Calculated properties

Compound & Symmetry & System & Theory & Surface energy γ [J/m²] \\
\hline
(100) Ti2Mo3 surface & C2/m & 6.3 Å thick film & PET-OMAD-S (machine-learned potential) & 2.32 \\